Computed values

With PET-OMat-S (machine-learned potential), we obtain for PdPt3Ni4Sn8 in I4mm (remark: doubtful: the cell and its end members may not have kept one structure) a ΔE_mix vs. P4mm PdNiSn2 and P4mm PtNiSn2 of -0.007 meV per atom.